Calculated properties

We ran rev-vdW-DF2 on a sheet of PbSnI6 (R3) (2 layers) and found that its E_vac − E_CBM is 5.59 eV.

We ran HSE06@PBE on the (100) surface of Li2LuCl5 (I4/m) (4.0 Å film) and found that its E_vac − E_CBM is 4.13 eV.

When the (100) surface of HgSO4 (Pmn21) (13.1 Å film) is calculated with DFT (PBEsol), the E_vac − E_CBM is 6.02 eV.

When the (11-20) surface plane of GaAl3As3Bi (R3m, no. 160) (10.3 Å film) is calculated with DFT (PBEsol), the E_vac − E_CBM is 4.42 eV.